crystal; space group; theory; remark; E_mix (ref. HfWN2O2 and ZrWN2O2, both Pc) [meV/atom]
HfZrW2N4O4; P1; LAK; doubtful: it includes the strain energy of another functional's geometry; 0.314